Q: What does PET-OMat-S (machine-learned potential) give for magnesium mercury sulfide (MgHgS2) (space group Cm, #8) (biaxial ε∥ = -1%, (001) plane)?
A: The energy difference ΔE with respect to the unstrained lattice is 0.936 meV per atom and the mean in-plane stress σ∥ (positive = tensile) is -0.622 GPa.

Q: What does r2SCAN give for the Co-Ni-Cu-Al compound CoNi2Cu3Al6 (space group Pm, #6) (biaxial ε∥ = +3%, (001) plane) (remark: doubtful)?
A: The energy difference ΔE with respect to the unstrained lattice is 15.76 meV per atom and the mean in-plane stress σ∥ (positive = tensile) is 6.661 GPa.

Task: estimate the r2SCAN result for a 2D sheet of cadmium tin oxide (CdSn5O6) (both in-plane lattice constants changed by -0.8%).
Answer: energy difference ΔE with respect to the unstrained lattice 1.236 meV per atom and mean in-plane stress (σxx + σyy)/2 (negative in compression) -0.505 N/m

Q: What does PBEsol give for lanthanum lutetium oxide (LaLuO3) (space group P3m1, #156) (+1.5% strain applied along the [11-20] axis)?
A: The energy difference ΔE with respect to the unstrained lattice is 0.285 meV per atom and the uniaxial stress (tension positive) is 0.549 GPa.

Q: What does MACE-MPA-0 (machine-learned potential) give for δ-Al3Ni2 (+1.5% shear, axes [1-100] and [0001])?
A: The energy difference ΔE with respect to the unstrained lattice is 0.859 meV per atom and the shear stress τ is 1.327 GPa.

Task: estimate the PET-OMAD-S (machine-learned potential) result for TlSe-type InGaSe2 (+2.4% strain applied along the [110] axis).
Answer: energy difference ΔE with respect to the unstrained lattice 1.373 meV per atom and uniaxial stress (tension positive) 0.718 GPa

Task: estimate the PBEsol result for Hg3Zn5S5Se3 (space group P3m1) (-1% biaxial strain in the (0001) plane).
Answer: energy difference ΔE with respect to the unstrained lattice 1.610 meV per atom and mean in-plane stress σ∥ (positive = tensile) -1.082 GPa

Task: estimate the r²SCAN+SOC result for InGa2 (space group I4/mmm) (+3% biaxial strain in the (001) plane) (remark: doubtful: the k-mesh, or the interpolation on it, may be too coarse).
Answer: energy difference ΔE with respect to the unstrained lattice 11.07 meV per atom and mean in-plane stress σ∥ (positive = tensile) 1.940 GPa

Task: estimate the BEEF-vdW result for Hg4ZnSe2Te3 (space group R3m, #160) (+1.5% shear, axes [0001] and [1-100]).
Answer: energy difference ΔE with respect to the unstrained lattice 0.300 meV per atom and shear stress τ 0.162 GPa

Task: estimate the r²SCAN+SOC result for tin mercury sulfide (SnHg3S4) (space group P-43m, #215) (biaxial ε∥ = +2%, (001) plane).
Answer: energy difference ΔE with respect to the unstrained lattice 2.027 meV per atom and mean in-plane stress σ∥ (positive = tensile) 0.585 GPa

Q: What does rev-vdW-DF2 give for manganese disulfide (MnS2) (space group P6_3mc, #186) (biaxial ε∥ = -3.6%, (0001) plane) (remark: doubtful)?
A: The energy difference ΔE with respect to the unstrained lattice is 10.80 meV per atom.

Task: estimate the SevenNet-0 (machine-learned potential) result for the Sr-Cd-Bi compound SrCd5Bi4 (space group P-3m1, #164) (+0.5% strain applied along the [11-20] axis) (remark: doubtful: the cells may differ in a second way, such as a distortion that only some of them made, so their differences needn't come from the stated change).
Answer: energy difference ΔE with respect to the unstrained lattice -0.393 meV per atom and uniaxial stress (tension positive) -0.035 GPa

Task: estimate the r²SCAN+D3(BJ)+SOC result for stannite Cu2HgGeS4 (space group I-42m) (+2% uniaxial strain along [100]).
Answer: energy difference ΔE with respect to the unstrained lattice 1.238 meV per atom and uniaxial stress (tension positive) 1.037 GPa

Task: estimate the PET-OMat-S (machine-learned potential) result for ZrTi6C2N5 (space group Cm, #8) (-1% strain applied along the [010] axis).
Answer: energy difference ΔE with respect to the unstrained lattice 1.523 meV per atom and uniaxial stress (tension positive) -4.885 GPa

Task: estimate the SevenNet-0 (machine-learned potential) result for strontium lead copper oxide (SrPbCu4O6) (space group C2/m, #12) (-4.5% uniaxial deformation along [100], cell otherwise fixed).
Answer: energy difference ΔE with respect to the unstrained lattice 23.71 meV per atom and uniaxial stress (tension positive) -13.19 GPa

Q: What does r2SCAN give for indium gallium sulfide (InGaS3) (space group P6_1, #169) (biaxial ε∥ = +2%, (0001) plane)?
A: The energy difference ΔE with respect to the unstrained lattice is 2.965 meV per atom and the mean in-plane stress σ∥ (positive = tensile) is 1.063 GPa.